At the DD-PBE0 level, N_O in amorphous In-Ga-Zn-O (In:Ga:Zn = 4:2:3) (nearest neighbors of the original O atom: Ga (1.82 Å), Zn (1.97 Å), Zn (2.02 Å), In (2.26 Å), E_F = E_C, vs. ½N₂ and ½O₂) (remark: a learned potential made the glass; not checked against measurements, and a related check on crystals missed; one site in one model) shows an energy required to form the defect in charge state +1 of 6.35 eV and an energy required to form the defect in charge state -1 of 3.79 eV.

According to ωB97M-V/SMD//B3LYP-D4, the aqueous cleavage of the Ge-O bond of GeH2(SiH3)-OH (a cluster model of SiGe) by OH⁻ (extra explicit waters: 3, etchant: 1 M, mechanism: associative) (remark: this method missed its lab check) has a gas-phase electronic term ΔE‡_gas of the Gibbs energy of activation at 25 °C of -64.7 kJ/mol, a continuum solvation contribution to the Gibbs energy of activation at 25 °C of 44.8 kJ/mol, a contribution of the zero-point energy change to the free energy of activation at 25 °C of 4.1 kJ/mol, a thermal enthalpy component of the free energy barrier at 25 °C of -2.5 kJ/mol and a ΔG‡ − ΔH‡ at 25 °C (entropic term, −TΔS‡) of 57.5 kJ/mol.

At the r2SCAN+rVV10 level, a Pca2_1 HfO₂ (111) slab in vacuum (5 cation layers) (polar axis c, in-plane lattice relaxed, with areas as cut, with 1 × (OH⁻ added on the positive face and H⁺ added on the negative face) per 45 Å² cell) (remark: not checked against measurements) shows a lower principal in-plane strain from the bulk's lattice (positive if tensile) of -2.57 %, a higher principal in-plane strain from the bulk's lattice (positive if tensile) of -0.27 % and an energy gained by relaxing the in-plane lattice of 20.8 meV per cation.

At the RPBE level, a single Ti adatom on a monolayer of Ti adopting the in-plane lattice of Ta(110) (remark: not checked against measurements; functionals disagree on its spin; the added element's arrangement is assumed) shows an activation energy for adatom hopping along the easiest direction of 0.048 eV.

At the DFT-r2SCAN level, beta-Mo₂N (remark: not checked against measurements; the lattice has imaginary phonons at 295 K in one or more functionals) shows a Mo s-orbital share of the PDOS at E_F of 1 %, a PDOS_Mo-p(E_F)/ΣPDOS(E_F) of 2 %, a Mo d-state weight in the summed PDOS at E_F of 89 %, a N s-orbital share of the PDOS at E_F of 1 % and a PDOS_N-p(E_F)/ΣPDOS(E_F) of 7 %.

According to r2SCAN+rVV10, Sr-doped tetragonal (P42/nmc) ZrO₂ with Sr on 3.12% of cation sites and compensating vacancies on 1.56% of O sites (epitaxially strained to the (111) plane of the polar phase at -2% biaxial strain, in its own lowest-energy orientation, single Zr₃₁SrO₆₃ SQS) (remark: not checked against measurements) has a computed electronic band gap (counting any defect levels) of 4.49 eV.

According to scalar-relativistic CCSD(T), an isolated neutral Zn–Tc atom pair (vs. E_cm, classical scattering on the repulsive part of V(r), lowest state found) (remark: not checked against measurements) has a momentum-transfer cross section at 100 eV of 4.14 Å², a momentum-transfer cross section at 300 eV of 2.56 Å², a momentum-transfer cross section at 1000 eV of 1.41 Å² and a momentum-transfer cross section at 3000 eV of 0.771 Å².

At the r2SCAN + SOC + a Boltzmann size-effect model level, NiAs-type NiBi (grain-boundary-free, perfectly rough surfaces (p = 0), orientationally averaged) (remark: not checked against measurements; its bulk resistivity comes from a calculation that missed its lab check) shows a resistivity of a 5 nm wide square wire at 295 K of 34.9 uOhm cm, a resistivity of a 10 nm wide square wire at 295 K of 24.2 uOhm cm, a resistivity of a 20 nm wide square wire at 295 K of 18.8 uOhm cm and a resistivity of a 50 nm wide square wire at 295 K of 15.7 uOhm cm.

At the DFT-r2SCAN level, an O atom (bonded to 1 In and 2 Ga; 3.12 Å from the defect) at an O vacancy holding one H (charge -1; as H on metal; the missing O was bonded to 1 In, 1 Ga and 2 Zn; nearest metals Ga at 2.0 Å, In at 2.1 Å, Zn at 2.3 Å, Zn at 2.4 Å and In at 3.6 Å) in InGaZnO₄ (amorphous) (remark: not checked against measurements; a learned potential made the glass; it may ionize in a larger cell; metals trap two of the electrons, and in HSE06 such forms are almost never as stable as charge +1; without the cell's charged background, about 0.2 eV higher per unit of positive charge; with the core hole its sign may differ) shows an initial-state O 1s core-level shift (CLS) from the mean O binding energy in the defect-free film of 0.16 eV and an O 1s BE shift (initial state only, same atom, defective minus pristine) of 0.07 eV.

At the rev-vdW-DF2 level, B₂H₆ on the 0.5 ML threefold-O (2×1) precovered W(110) surface (0.88 intact molecules per nm²) (remark: at best metastable, as a reacted form is lower in r2SCAN+rVV10) shows a shortest interfacial H-W bond, adsorbate H to substrate W of 2.15 angstrom.

According to DFT (LDA), Pca2₁ ZrO₂ with Gd on 12.5% and Nb on 12.5% of the cation sites (stress-free, Zr₂₄Gd₄Nb₄O₆₄ SQS supercell, one configuration) (remark: not checked against measurements) has a mean optical dielectric constant of 5.62.

At the transition-state theory on r2SCAN+rVV10 level, the reaction [C5H5N]H* + Hf(NMe2)4 → [C5H5N]Hf(NMe2)3* + HNMe2 (Hf(NMe2)4 = tetrakis(dimethylamido)hafnium) at a full inhibitor layer of pyridine (bound by pyridine + H* → C5H6N*; 1.4 per nm²) on amorphous TiO2 with 4.1 OH per nm² (1.46 nm² cell, gas at 10 Pa) (remark: not checked against measurements; a lower path may exist; from a constrained structure, not a true saddle; one patch of a glass that a learned potential made; the reference layer relaxed to a lower form; the top may be a constrained point on the way into the layer; with estimated vibrations) shows a log10(net TOF / s⁻¹) at 150 °C, without competing reactions of 0.3, a log10(net TOF / s⁻¹) at 250 °C, without competing reactions of 1.7 and a log10(net TOF / s⁻¹) at 350 °C, without competing reactions of 0.9.

At the rev-vdW-DF2 level, TiBr₄* → TiBr₃* + Br* on the Al-terminated Al₃Ti(110) surface (remark: this method puts whole depositions too far uphill; the program warned about an electronic state) shows a surface reaction energy ΔE, each adsorbate in its own cell of 0.18 eV.

At the HSE06-D3(BJ)//r2SCAN+rVV10 level, the reaction N-H* + Zr(NEtMe)4 → N-Zr(NEtMe)3* + HNEtMe (first ligand exchange) on β-Si₃N₄(0001) with mixed NH₂ (6.0 per nm²) and NH (6.0 per nm²) termination (surface cell area 1.50 nm²) (remark: not checked against measurements) shows an adsorption energy prior to reaction, negative for binding of -0.98 eV, a reaction energy after desorption of the gaseous product, relative to the separated reactants of -0.78 eV, an energy of reaction from isolated reactants to isolated products, at the best site identified of -0.78 eV and a reaction energy excluding product desorption (separated reactants to adsorbed products) of -0.58 eV.

According to ωB97M-V//PBE0-D3(BJ), the gas-phase reaction SiH(NMe2)3 + NH3 → SiH(NH2)(NMe2)2 + HNMe2 (remark: not checked against measurements; the barrier from the reactants' complex may be much higher) has an apparent enthalpy barrier of the single step at 298 K, relative to infinitely separated reactants of 109.5 kJ/mol, an activation Gibbs energy ΔG‡ at 298 K and 1 bar for a single step, with separated reactants as the zero of energy of 160 kJ/mol, an activation Gibbs energy ΔG‡ at 500 K and 1 bar for a single step, with separated reactants as the zero of energy of 195 kJ/mol and an activation Gibbs energy ΔG‡ at 700 K and 1 bar for a single step, with separated reactants as the zero of energy of 229 kJ/mol.

At the ωB97M(2) with measured sublimation enthalpies level, the reaction Ru(CH3)Cp(CO)2(g) + 6 NH3(g) → Ru(s) + 6 HCN(g) + 2 CO(g) + 10 H2(g) (remark: the same calculation in ωB97M-V missed its lab check) shows a ΔH_r at 298 K of 11.50 eV.

At the DFT-r2SCAN level, NbIr intermetallic [Pmma] (r²SCAN geometry, b < c < a setting) shows a ballistic conductance per unit area across the (111) plane of 0.998 ×10¹⁵ S/m².

At the LAK on r2SCAN geometries level, a Ga atom (bonded to 6 O at 1.90 to 2.16 Å) in non-crystalline In–Ga–Zn oxide with [In]:[Ga]:[Zn] = 1:4:1 (sample 2, generated by quenching, no defect introduced) (remark: such values missed their lab check; a learned potential made the glass) shows a ⁷¹Ga QCC (C_Q) of -21.6 MHz.

According to rev-vdW-DF2, *CH₂N → *HCN + *H on t-MoSi₂(112) (tetragonal phase, Si-terminated) (remark: this method missed its lab check; the barrier may be too low, as DFT didn't follow the whole path) has an E_a from the adsorbed reactant of 1.27 eV.

According to BEEF-vdW on rescaled rev-vdW-DF2 geometries, the NiSi₂(111) slab with one S atom substituted at the Ni site 3.8 Å below its Si-terminated surface (S moves off-site on relaxation) (remark: the same calculation in rev-vdW-DF2 missed its lab check on pure metals) has a formation energy of substitutional S from gaseous H₂S, yielding H₂ gas and ferromagnetic bulk Ni of 3.89 eV.

At the rev-vdW-DF2 level, the reaction CCHCHCC* → CHCHCC* + C* on Al/Rh-terminated RhAl(110) (remark: not checked against measurements) shows a surface reaction energy ΔE, each adsorbate in its own cell of 1.30 eV.

At the HSE06-D3(BJ)//r2SCAN+rVV10 with a CCSD(T) cluster correction level, the reaction H(g) + H* → H2(g) (abstraction by a radical) at a surface Si atom on Si(111)-H surface (surface cell area 1.15 nm²) (remark: not checked against measurements) shows a reaction energy after desorption of the gaseous product, relative to the separated reactants of -1.13 eV, a reaction energy excluding product desorption (separated reactants to adsorbed products) of -1.16 eV and an energy needed to release the adsorbed product into the gas phase of 0.03 eV.

According to HSE06 on r2SCAN geometries, an extra Ru atom in borophosphosilicate glass with three B and two P to 14 Si (mean over cells' lowest sites) (remark: not checked against measurements; the glass is a bond-switching model) has a (2+/1+) CTL above the VBM of 2.40 eV, a (1+/0) CTL above the VBM of 4.21 eV and an acceptor ionization energy (0/1−) of 4.99 eV.

At the r2SCAN on HSE06 geometries level, a vacancy on the oxygen sublattice (VO) in cubic In₂O₃ (charge +1, spin 1/2, about C1 symmetry, nucleus: In with 6 O at 2.13 to 2.22 Å, 6.74 Å from the atom with the most spin) (remark: probably depends on the cell's size) shows a NQCC of ¹¹⁵In of -113 MHz and a Voronoi spin population of the atom of 0.007 electrons.